{"formula": "BaAu2SnS4", "sg": "C2221", "xc": "r2SCAN meta-GGA", "E_form [eV atom⁻¹]": -0.9}
{"formula": "LuSeI", "sg": "Pmmn, #59", "xc": "HSE06 hybrid DFT", "E_form [eV atom⁻¹]": -1.8}
{"formula": "Zn26SnTe27", "sg": "F-43m, #216", "case": "spin-unpolarized", "xc": "r2SCAN+rVV10", "E_form [eV atom⁻¹]": -0.5}
{"formula": "PbCu16Zn8Si7Te32", "sg": "P-42m, #111", "xc": "HSEsol", "E_form [eV atom⁻¹]": -0.3}
{"formula": "ZrAl2Sn", "sg": "I4/mmm, #139", "xc": "r2SCAN meta-GGA", "E_form [eV atom⁻¹]": -0.3}
{"formula": "LaSmYMgO5Cl", "sg": "P21/c, #14", "xc": "r2SCAN meta-GGA", "E_form [eV atom⁻¹]": -3.5}
{"formula": "InRhO3 perovskite", "xc": "r2SCAN meta-GGA", "E_form [eV atom⁻¹]": -1.3}
{"formula": "Ti17S18", "sg": "C2, #5", "xc": "r2SCAN meta-GGA", "E_form [eV atom⁻¹]": -1.6}
{"formula": "Cu2CdSiTe4", "sg": "Pc", "xc": "r2SCAN meta-GGA", "E_form [eV atom⁻¹]": -0.2}
{"formula": "Sn2SbTe", "sg": "R3m, #160", "xc": "r2SCAN+rVV10", "E_form [eV atom⁻¹]": -0.1}
{"formula": "Sc3SbTe3", "sg": "I4132", "xc": "r2SCAN+rVV10", "E_form [eV atom⁻¹]": -1.3}
{"formula": "LiYZr11O23", "sg": "P1, #1", "xc": "r2SCAN meta-GGA", "E_form [eV atom⁻¹]": -3.6}
{"formula": "Ti4(CN2)N4", "sg": "Immm, #71", "xc": "r2SCAN meta-GGA", "E_form [eV atom⁻¹]": -1.4}
{"formula": "YIn2(BO3)3", "sg": "P-3c1, #165", "xc": "r2SCAN meta-GGA", "E_form [eV atom⁻¹]": -2.6}
{"formula": "Ta6Au2C3", "sg": "R-3m", "xc": "r2SCAN meta-GGA", "E_form [eV atom⁻¹]": -0.6}
{"formula": "Pb8PtO8", "sg": "P-4m2, #115", "xc": "r2SCAN+rVV10", "E_form [eV atom⁻¹]": -1.0}